Computed values

Calculations on wurtzite AlN with In on 16.7% of the cation sites and La on 16.7% of the cation sites (stress-free, one quasi-random Al32In8La8N48 cell) with DFT-HSE06 (remark: the same calculation in r2SCAN+rVV10 missed its lab check) yield an optical permittivity perpendicular to c of 5.24 and an optical permittivity along c of 5.33.
With DFT (LDA), we obtain for w-ZnO with 4.17% Y and 2.08% compensating vacancies on the cation sublattice (stress-free, one quasi-random Zn45Y2O48 cell) (remark: the same calculation in r2SCAN+rVV10 missed its lab check) an optical permittivity perpendicular to c of 4.86 and an optical permittivity along c of 4.92.
Calculations on Ca and Hf co-doped wurtzite Al0.67Sc0.33N (4.17% and 4.17% of cation sites, respectively) (stress-free, one quasi-random Al28Sc16Hf2Ca2N48 cell) with DFT-PBEsol (remark: the same calculation in r2SCAN+rVV10 missed its lab check) yield an optical permittivity perpendicular to c of 5.59 and an optical permittivity along c of 5.92.
Calculations on wurtzite AlN with Mg and Hf substituting for 25% and 25% of all cations, respectively, and occupying entire [0001] cation columns (stress-free, Al24Mg12Hf12N48 cell) with DFT (LDA) (remark: the same calculation in r2SCAN+rVV10 missed its lab check) yield an optical permittivity perpendicular to c of 5.31 and an optical permittivity along c of 5.73.
Calculations on wurtzite Zn0.67Mg0.33O in which Na replaces 8.33% of the cations and 4.17% of the O sites are left vacant for charge compensation (stress-free, one quasi-random Zn28Mg16Na4O46 cell) with r2SCAN+rVV10 (remark: this method missed its lab check) yield an optical permittivity perpendicular to c of 3.58 and an optical permittivity along c of 3.64.
With DFT-r2SCAN, we obtain for Lu-doped wurtzite GaN with Lu on 33.3% of cation sites ((0001) film at +2% biaxial strain, one quasi-random Ga32Lu16N48 cell) (remark: the same calculation in r2SCAN+rVV10 missed its lab check) an optical permittivity perpendicular to c of 5.89 and an optical permittivity along c of 6.00.